H at the asymmetric 60° grain boundary (-9 3 4)/(-5 -1 20) in C11b MoSi2, lowest arrangement found, 3.32 solute atoms per nm² / DFT (PBEsol) (remark: not checked against measurements; the solute changed the boundary's structure) / segregation energy averaged over the solute atoms (from the most favourable site in bulk MoSi₂, negative for binding) -1.11 eV